r2SCAN+rVV10 gives bilayer VPS4 a normal stiffness of 45.0 GPa/nm, a shear stiffness of 17.2 GPa/nm and a gap between the layers' outermost nuclei of 2.457 Å.
r2SCAN+rVV10 gives bilayer CaMgP2Se6 a normal stiffness of 40.3 GPa/nm, a shear stiffness of 12.3 GPa/nm and a gap between the layers' outermost nuclei of 3.295 Å.